DFT results

Crystal; Symmetry; Case; Method; Remark; Result
amorphous phase of InGaZnO4 (270 K/ps quench); -; O atom (bonded to 1 In, 1 Ga and 2 Zn at 1.89 to 2.17 Å), quenched, defect-free, sample ID 1; HSE06 on r²SCAN geometries; "such values missed their lab check; a learned potential made the glass"; NQCC C_Q for ¹⁷O -2.36 MHz
reaction Ru(chd)* → Ru* + chd* on Al-terminated RuAl(100) precovered with 9.3 Al per nm²; -; 1.07 nm² cell, chd: 1,3-cyclohexadiene; r²SCAN+rVV10//rev-vdW-DF2; "the same calculation in rev-vdW-DF2 missed its lab check on clean surfaces' barriers; only an estimate, as no saddle converged"; "activation barrier relative to the adsorbed reactant 2.24 eV; activation energy of the reverse reaction from the separately adsorbed products 1.28 eV"
single interstitial Rh atom in a-Ru80P20; -; initially placed in the largest voids and relaxed, averaged over sites; r²SCAN; a learned potential made the glass; "q_Bader(Rh) at the lowest-barrier saddle point -0.17 e; Bader volume of Rh at the saddle point of the lowest-barrier hop 14.2 Å^3; m_Rh at the transition state (TS) of the lowest-barrier hop 0.0 μB; d_min(Rh–X), X = any atom, at the lowest-energy-barrier saddle point 2.32 angstrom"
reaction WH2Cp2* → WH2(Cp)* + (Cp)* on W(110); -; -; optB88-vdW//rev-vdW-DF2; "the same calculation in rev-vdW-DF2 missed its lab check; the barrier may be too low, as DFT didn't follow the whole path; the barrier may be far too high, as the path may not begin at the reactant's lowest pose; it probably has a faster way to split"; "activation barrier relative to the adsorbed reactant 0.52 eV; Ea,app (from the gas-phase reactant) -4.29 eV"
cubic perovskite STO; -; chromium interstitial defect; r²SCAN; -; "r_min(Cr–O), charge state q = +6 1.61 angstrom; r_min(Cr–O), charge state q = +5 1.60 angstrom; r_min(Cr–O), charge state q = +4 1.67 angstrom; r_min(Cr–O), charge state q = +3 1.87 angstrom; r_min(Cr–O), charge state q = +2 1.94 angstrom"
Pca2₁ ZrO2 with 3.12% Sr on cation sites, compensated by vacancies on 1.56% of O sites; -; uniform switching with polar-spacer interchange, (111) film, ε_biax = 0%, one quasirandom Zr31SrO63 cell; r²SCAN+rVV10; not checked against measurements; "activation barrier for ferroelectric switching 45.9 meV per formula unit; end-point energy difference of the switching path (final minus initial) at fixed dopant arrangement 22.0 meV per formula unit; spontaneous polarisation along c, taken as half the switched charge 49.0 μC/cm2; spontaneous polarization Ps perpendicular to the film plane 28.5 μC/cm2"
monoclinic HfO2; P21/c; interstitial Au, charge 0, spin 1/2, about C1 symmetry, nucleus: O with 3 Hf at 2.08 to 2.12 Å, 2.65 Å from the atom with the most spin; HSE06; this charge is never the stable one; "¹⁷O A-tensor eigenvalue of smallest magnitude -12.9 MHz; ¹⁷O A-tensor eigenvalue of intermediate magnitude -13.1 MHz; largest-magnitude principal value of the ¹⁷O hyperfine tensor -26.6 MHz; core spin-polarisation contribution to A_iso(¹⁷O) 3.39 MHz"
addition MoOCl3(g) + H2(g) → MoH(OH)Cl3(g); -; -; r²SCAN-D4//ωB97X-D3(BJ); not checked against measurements; reaction enthalpy ΔHr (298 K) 72.0 kJ/mol
clean Ru(0001); -; "reaction HfCp(OMe)3 → C8H13HfO3* + H* (by C-H scission; HfCp(OMe)3 = (cyclopentadienyl)trimethoxohafnium) at a full inhibitor layer of butanethiol (bound by BuSH → C4H9S* + ½ H2; 5.7 per nm²), less one molecule per cell,, surface cell area 1.57 nm², p = 10 Pa"; transition-state theory on rev-vdW-DF2//r²SCAN+rVV10; "not checked against measurements; an unconfirmed saddle; assumes that the H is carried off; with estimated vibrations"; "log10 of the site-normalized net reaction rate in s⁻¹ at 150 °C, with competing channels neglected -17.0; log10 of the site-normalized net reaction rate in s⁻¹ at 250 °C, with competing channels neglected -14.9; log10 of the site-normalized net reaction rate in s⁻¹ at 350 °C, with competing channels neglected -13.5"
a parallel bilayer of boron phosphide on WS2 in AbA Bc stacking; -; sites lettered from the bottom, anions in capitals, strained to a common lattice; rev-vdW-DF2; not checked against measurements; "electrostatic potential difference (vacuum above minus vacuum below) 185.8 mV; interlayer C-mode frequency (rigid-layer approximation) 29.4 cm⁻¹; interlayer breathing mode of rigid layers 57.7 cm⁻¹"
the gas-phase dissociative electron attachment e⁻ + SiMe3Br → SiMe3 + Br⁻; -; -; ωB97M-V//ωB97X-D3(BJ); not checked against measurements; thermochemical onset at 0 K 1.12 eV
CHNC(CH3)NC adsorbed on the Ir (111) facet; -; -; rev-vdW-DF2; -; "nearest-neighbour C_ads–Ir_surf distance 2.03 angstrom; nearest-neighbour N_ads–Ir_surf distance 1.99 angstrom; longest C-N bond length in the adsorbate 1.38 angstrom; adsorbate C–C bond length 1.49 angstrom"